Computed values

r2SCAN gives Al$_3$Ir [P6$_3$/mmc, hexagonal] (structure type Na$_3$As, tensile axis ∥ [10-10], other σ$_{ij}$ = 0) a minimum Ir–Al distance at maximum stress among atoms that are neighbors in the unstrained crystal of 2.54 Å, a max. Ir-Al interatomic distance at max. stress (zero-strain neighbor list) of 3.41 Å, a minimum Al–Al distance at maximum stress among atoms that are neighbors in the unstrained crystal of 2.7 Å and a longest Al–Al bond length at peak stress (bonds as defined in the unstrained crystal) of 2.96 Å.